Calculated properties

ordered Sc₀.₅In₀.₅N (P4/nmm), under biaxial strain of +1.5% in the (001) plane
functional: PBEsol on HSE06 bands + SOC
remark: doubtful
electron mobility at 300 K (mean over directions): 173.3 cm²/(V s)
electron mobility at 300 K (in the strained plane, on average): 260.0 cm²/(V s)

Ba₂AgSb (Fm3̄m)
functional: PBEsol on HSE06 bands + SOC
electron mobility at 300 K (mean over directions): 476.0 cm²/(V s)
hole mobility at 300 K (mean over directions): 234.9 cm²/(V s)